DFT results

SrMgAlSi3 (No. 156) was studied in PET-MAD-S 1.6 (machine-learned potential), where its bulk modulus equals 51 GPa.